First-principles data

Within DFT-HSE06, stannite-type SnZnAg2S4 (at p = 3 GPa) is found to have a calculated bandgap energy of 1.51 eV.
Nb5MoRu4 intermetallic (space group No. 123) was studied in DFT-HSE06, where its calculated bandgap energy equals 0.00 eV.
MnFeCo3Ni3 (space group Cccm) was studied in vdW-DF2, where its calculated bandgap energy equals 0.00 eV.
Y4RuNi3 intermetallic (space group No. 139) (50% unlike-species pairs, I4/mmm ordering) was studied in DFT-HSE06, where its calculated bandgap energy equals 0.00 eV.
Al3Ga3P4N2 (space group No. 156) ((11-20) in-plane biaxial strain of -1.2%) was studied in DFT-HSE06, where its calculated bandgap energy equals 0.63 eV.
BaPbPCl (space group R3m) was studied in r2SCANh, where its calculated bandgap energy equals 2.01 eV.
Within GLLB-SC, orthorhombic SiSe2 is found to have a calculated bandgap energy of 3.26 eV. Measurements on SiSe2 (phase not stated) find a band gap of 2.4 eV.
Within DFT-r2SCAN, Sc2Zr3Co2 (space group C2/m) (at 4.5 GPa) is found to have a calculated bandgap energy of 0.00 eV.
Within v2-sregTM, AuVS2 (space group R-3m) (at 5 GPa) is found to have a calculated bandgap energy of 0.00 eV.
Na3AlF6 (sodium aluminum fluoride) (space group No. 139) (at p = 20 GPa) was studied in AM05, where its calculated bandgap energy equals 5.98 eV.
PdGeS2Se (space group C2/m) was studied in DFT-HSE06, where its calculated bandgap energy equals 2.05 eV.
Within rev-vdW-DF2, ReNbTaZrS8 (space group No. 8) is found to have a calculated bandgap energy of 0.00 eV.